First-principles data

monoclinic hafnium oxide, hydrogen in an interstitial position adjacent to substitutional fluorine on the oxygen site, 3-fold Hf-coordinated O site, mean distance 2.08 Å, total magnetic moment 1 μB for q = +1 and 0 μB for q = 0, metastable configuration for q = 0
functional: HISS
remark: one charge is never the lowest (negative U); a lower electronic state was found; such values missed their lab check
optical ionization energy (vertical) for electron detrapping from charge 0: 1.26 eV

hexagonal gallium nitride, missing gallium atom adjacent to substitutional arsenic on the nitrogen site, total magnetic moment 1 μB for q = 0 and 0 μB for q = -1
functional: r²SCAN
remark: the same atoms are lower as another defect; it has rearranged away from the named sites; one charge is never the lowest (negative U); such energies were too low in their lab check
optical ionization energy (vertical) for electron detrapping from charge -1: 1.57 eV
vertical emission energy for recombination of a valence band hole with the defect in charge state -1: 0.79 eV

4H-silicon carbide in P6₃mc, hydrogen in an interstitial position adjacent to substitutional phosphorus on the silicon site, k-type Si site, M = 0 μB (q = +2), M = 1 μB (q = +1), metastable structure at q = +1
functional: HISS
remark: one charge is never the lowest (negative U); it has rearranged away from the named sites; the pair isn't bound at some charges; such values missed their lab check
optical ionization energy (vertical) for electron detrapping from charge +1: 1.98 eV
vertical emission energy for recombination of a valence band hole with the defect in charge state +1: 1.70 eV

c-silicon, divacancy, total magnetic moment 1 μB for q = -1 and 0 μB for q = -2
functional: HISS
remark: the spin is unsure; may be a broken-symmetry spin state; such values missed their lab check
optical ionization energy (vertical) for electron detrapping from charge -2: 0.43 eV
vertical emission energy for recombination of a valence band hole with the defect in charge state -2: 0.98 eV
vertical absorption energy for exciting a valence band electron to the defect at charge -1: 1.41 eV

β-gallium oxide in C2/m, substitutional chromium on the gallium site, 4-fold O-coordinated Ga site, mean distance 1.84 Å, total magnetic moment 1 μB for q = +2 and 2 μB for q = +1, metastable configuration for q = +1
functional: r²SCAN
remark: the host also self-traps holes; such energies were too low in their lab check
vertical absorption energy for exciting a valence band electron to the defect at charge +2: 1.72 eV

hexagonal La2O3 in P-3m1, vacancy of La, net spin 1 μB at charge 0 and 0 μB at charge -1, in a metastable form at charge -1
functional: HSE06
remark: the same atoms are lower as another defect; the host also self-traps holes; such energies were too low in their lab check
vertical absorption energy for exciting a valence band electron to the defect at charge 0: 2.69 eV

monoclinic zirconia in P2₁/c, substitutional sulfur on the oxygen site, 3-fold Zr-coordinated O site, mean distance 2.09 Å, total magnetic moment 0 μB for q = +2 and 1 μB for q = +1
functional: r²SCAN
remark: it has rearranged away from the named sites; one charge is never the lowest (negative U); the host also self-traps holes; such energies were too low in their lab check
vertical absorption energy for exciting a valence band electron to the defect at charge +2: 3.77 eV

beta-Si3N4 in P63/m, interstitial H, net spin 0 μB at charge +1 and 1 μB at charge 0, in a metastable form at charge 0
functional: DD-r2SCAN
remark: one charge is never the lowest (negative U); such values missed their lab check
optical ionization energy (vertical) for electron detrapping from charge 0: 3.08 eV
vertical emission energy for recombination of a valence band hole with the defect in charge state 0: 3.87 eV

IGZO in P2/m, missing oxygen atom, with an ordered cation distribution, O site with local environment 3 In + 1 Zn, mean neighbour distance 2.12 Å, net spin moment 0 μB when the charge is +2 and 1 μB when it is +1, in a metastable geometry when it is +2
functional: r²SCAN
remark: one charge is never the lowest (negative U); such energies were too low in their lab check
optical ionization energy (vertical) for electron detrapping from charge +1: 1.11 eV
vertical emission energy for recombination of a valence band hole with the defect in charge state +1: 0.68 eV

corundum (alumina), rhodium in an interstitial position, total magnetic moment 0 μB for q = -1 and 1 μB for q = -2
functional: HSE06
remark: the same atoms are lower as another defect; such energies were too low in their lab check
optical ionization energy (vertical) for electron detrapping from charge -2: 2.14 eV
vertical emission energy for recombination of a valence band hole with the defect in charge state -2: 5.97 eV

HZO in Pc, substitutional copper on the hafnium site, total magnetic moment 4 μB for q = +1 and 3 μB for q = 0
functional: r²SCAN
remark: one charge is never the lowest (negative U); the same atoms are lower as another defect; the spin is unsure; one charge would lose its carrier to a band; the host also self-traps holes; such energies were too low in their lab check
vertical absorption energy for exciting a valence band electron to the defect at charge +1: 0.48 eV

diamond-cubic Ge in Fd-3m, Ag on Ge's site, net spin 1 μB at charge -2 and 0 μB at charge -3
functional: HISS
remark: such values missed their lab check
optical ionization energy (vertical) for electron detrapping from charge -3: 0.26 eV
vertical emission energy for recombination of a valence band hole with the defect in charge state -3: 0.81 eV
vertical absorption energy for exciting a valence band electron to the defect at charge -2: 1.02 eV